First-principles data

Crystal, Space group, Theory, Result
BaCu4F12, Im-3m, r2SCAN, "ε″ (interband, 3 eV) 2.8; ε″ (interband, 5 eV) 0.14"
Pd2CuIn3, P4/mmm, r2SCAN, "ε″ (interband, 3 eV) 7.9; ε″ (interband, 5 eV) 7.4"
Sr2RhAg, P4/mmm, r2SCAN, "ε″ (interband, 3 eV) 4.7; ε″ (interband, 5 eV) 4.3"
As4Te3, R-3m, r²SCAN+rVV10, "ε″ (interband, 0.5 eV) 36; ε″ (interband, 0.75 eV) 50; ε″ (interband, 1 eV) 61; ε″ (interband, 1.25 eV) 64; ε″ (interband, 1.5 eV) 76; ε″ (interband, 2 eV) 56"
Sc2PtSn2, C2/m, r2SCAN, "ε″ (interband, 0.5 eV) 51; ε″ (interband, 0.75 eV) 37; ε″ (interband, 1 eV) 22; ε″ (interband, 1.25 eV) 23; ε″ (interband, 1.5 eV) 22; ε″ (interband, 2 eV) 19"
Ti2VAlC, P4/mmm, r2SCAN, "ε″ (interband, 3 eV) 15; ε″ (interband, 5 eV) 10"
Sc6Cu5Al, Cmmm, r2SCAN, "ε″ (interband, 0.5 eV) 74; ε″ (interband, 0.75 eV) 33; ε″ (interband, 1 eV) 16; ε″ (interband, 1.25 eV) 13; ε″ (interband, 1.5 eV) 11; ε″ (interband, 2 eV) 10"
SmCu4Ag, F-43m, r2SCAN, "ε″ (interband, 3 eV) 10; ε″ (interband, 5 eV) 6.8"
Ba2Zn2Bi3, Cmcm, r²SCAN+rVV10, "ε″ (interband, 0.5 eV) 22; ε″ (interband, 0.75 eV) 16; ε″ (interband, 1 eV) 11; ε″ (interband, 1.25 eV) 11; ε″ (interband, 1.5 eV) 18; ε″ (interband, 2 eV) 22"
BaMgZn2In2, P-3m1, r2SCAN, "ε″ (interband, 3 eV) 11; ε″ (interband, 5 eV) 3.8"
CaY2, P-3m1, r2SCAN, "ε″ (interband, 3 eV) 5.9; ε″ (interband, 5 eV) 2.6"
Sc4Au3Ga, R-3m, r2SCAN, "ε″ (interband, 0.5 eV) 72; ε″ (interband, 0.75 eV) 26; ε″ (interband, 1 eV) 14; ε″ (interband, 1.25 eV) 11; ε″ (interband, 1.5 eV) 10; ε″ (interband, 2 eV) 11"
HfTi, Cmcm, r2SCAN, "ε″ (interband, 0.5 eV) 40; ε″ (interband, 0.75 eV) 41; ε″ (interband, 1 eV) 41; ε″ (interband, 1.25 eV) 36; ε″ (interband, 1.5 eV) 35; ε″ (interband, 2 eV) 27"
Sr2YZn6, P6/mmm, r2SCAN, "ε″ (interband, 3 eV) 4.0; ε″ (interband, 5 eV) 5.3"
Ca5La, P4/mmm, r2SCAN, "ε″ (interband, 3 eV) 2.6; ε″ (interband, 5 eV) 2.2"
Hf2NiZn3, Pmm2, r2SCAN, "ε″ (interband, 0.5 eV) 79; ε″ (interband, 0.75 eV) 36; ε″ (interband, 1 eV) 33; ε″ (interband, 1.25 eV) 25; ε″ (interband, 1.5 eV) 17; ε″ (interband, 2 eV) 15"
Ta6W5Ir, Immm, r2SCAN, "ε″ (interband, 0.5 eV) 85; ε″ (interband, 0.75 eV) 56; ε″ (interband, 1 eV) 38; ε″ (interband, 1.25 eV) 33; ε″ (interband, 1.5 eV) 30; ε″ (interband, 2 eV) 24"
Zr2TiV, Fm-3m, r2SCAN, "ε″ (interband, 0.5 eV) 30; ε″ (interband, 0.75 eV) 24; ε″ (interband, 1 eV) 21; ε″ (interband, 1.25 eV) 25; ε″ (interband, 1.5 eV) 25; ε″ (interband, 2 eV) 15"
SrLa8Co4, I4/m, r2SCAN, "ε″ (interband, 3 eV) 13; ε″ (interband, 5 eV) 3.7"
Ca2Pt3AuSi4, P-4m2, r2SCAN, "ε″ (interband, 3 eV) 7.4; ε″ (interband, 5 eV) 6.6"
YbGaAl, P63/mmc, r2SCAN, "ε″ (interband, 3 eV) 13; ε″ (interband, 5 eV) 6.5"
Ti5Ge3C, P63/mcm, r2SCAN, "ε″ (interband, 0.5 eV) 54; ε″ (interband, 0.75 eV) 28; ε″ (interband, 1 eV) 23; ε″ (interband, 1.25 eV) 22; ε″ (interband, 1.5 eV) 24; ε″ (interband, 2 eV) 22"
Mn2NbGa, P4/mmm, r2SCAN, "ε″ (interband, 0.5 eV) 21; ε″ (interband, 0.75 eV) 27; ε″ (interband, 1 eV) 23; ε″ (interband, 1.25 eV) 23; ε″ (interband, 1.5 eV) 25; ε″ (interband, 2 eV) 25"
CaMgGa3, I-4m2, r2SCAN, "ε″ (interband, 0.5 eV) 14; ε″ (interband, 0.75 eV) 17; ε″ (interband, 1 eV) 18; ε″ (interband, 1.25 eV) 26; ε″ (interband, 1.5 eV) 26; ε″ (interband, 2 eV) 28"